Computed values

Task: estimate the DFT (r2SCAN) result for Sc<sub>2</sub>Ba<sub>2</sub>O<sub>5</sub> [Pc, No. 7].
Answer: density 5.09 g/cm³, energy above competing phases 47 meV/atom and cohesive energy 6.32 eV/atom

Q: What does DFT (r2SCAN) give for CuPt<sub>2</sub>Sr<sub>3</sub> [Pnma, No. 62]?
A: The density is 7.41 g/cm³, the energy above competing phases is 15 meV/atom, the cohesive energy is 4.09 eV/atom and the states at Fermi level is 0.44 per eV per atom.

Task: estimate the DFT (r2SCAN) result for TlCdZr<sub>12</sub>C<sub>6</sub>Te<sub>4</sub> [P3, No. 143].
Answer: density 7.54 g/cm³, energy above competing phases 45 meV/atom, cohesive energy 6.15 eV/atom and states at Fermi level 0.20 per eV per atom

In experiments on UNa2SiO6 (I41/acd), the density is 4.85 g/cm³ (single crystal).
Task: estimate the DFT (r2SCAN) result for UNa<sub>2</sub>SiO<sub>6</sub> [P4<sub>2</sub>/m, No. 84].
Answer: density 5.05 g/cm³, energy above competing phases 0 meV/atom and cohesive energy 5.82 eV/atom

Q: What does r2SCAN+rVV10 give for Bi<sub>3</sub>Ba<sub>7</sub>NaTe<sub>3</sub> [R3, No. 146]?
A: The density is 5.75 g/cm³, the energy above competing phases is 51 meV/atom and the cohesive energy is 3.78 eV/atom.

Q: What does DFT (r2SCAN) give for Ir<sub>3</sub>Pb<sub>5</sub>O<sub>14</sub> [R-3m, No. 166]?
A: The density is 10.62 g/cm³, the energy above competing phases is 20 meV/atom, the cohesive energy is 4.48 eV/atom and the states at Fermi level is 0.23 per eV per atom.

Task: estimate the DFT (r2SCAN) result for Pd<sub>16</sub>B<sub>3</sub> [C2/c, No. 15].
Answer: density 10.91 g/cm³, energy above competing phases 0 meV/atom, cohesive energy 4.65 eV/atom and states at Fermi level 0.33 per eV per atom

Q: What does r2SCAN+rVV10 give for BaGa2Te4 [I422]?
A: The density is 5.37 g/cm³, the energy above competing phases is 7 meV/atom and the cohesive energy is 3.54 eV/atom.

Task: estimate the r2SCAN+rVV10 result for BiIn<sub>2</sub> [P6<sub>3</sub>/mmc, No. 194].
Answer: density 8.58 g/cm³, energy above competing phases 48 meV/atom, cohesive energy 2.59 eV/atom and states at Fermi level 0.42 per eV per atom

Q: What does r2SCAN+rVV10 give for SiBCP [P3m1, No. 156]?
A: The density is 3.03 g/cm³, the energy above competing phases is 137 meV/atom and the cohesive energy is 5.87 eV/atom.

Task: estimate the DFT (r2SCAN) result for Pd<sub>3</sub>YBa [Immm, No. 71].
Answer: density 7.51 g/cm³, energy above competing phases 65 meV/atom, cohesive energy 4.41 eV/atom and states at Fermi level 0.54 per eV per atom

Task: estimate the DFT (r2SCAN) result for Sc<sub>6</sub>Ba<sub>5</sub>O<sub>14</sub> [Cmc2<sub>1</sub>, No. 36].
Answer: density 4.26 g/cm³, energy above competing phases 128 meV/atom and cohesive energy 6.33 eV/atom

Task: estimate the DFT-PBEsol result for NbSb<sub>3</sub>O<sub>8</sub> [P-1, No. 2].
Answer: density 6.05 g/cm³ and energy above competing phases 3 meV/atom

Q: What does r2SCAN+U give for LiMg7Ti8O24 [R3]?
A: The density is 3.81 g/cm³, the energy above competing phases is 38 meV/atom and the states at Fermi level is 0.36 per eV per atom.

Task: estimate the DFT (r2SCAN) result for WCa<sub>2</sub>TeO<sub>8</sub> [P2, No. 3].
Answer: density 5.54 g/cm³, energy above competing phases 26 meV/atom and cohesive energy 5.49 eV/atom

Q: What does r2SCAN+rVV10 give for Sn<sub>2</sub>Zn<sub>7</sub>Na<sub>2</sub>As<sub>8</sub> [Pm, No. 6]?
A: The density is 5.27 g/cm³, the energy above competing phases is 55 meV/atom and the cohesive energy is 2.67 eV/atom.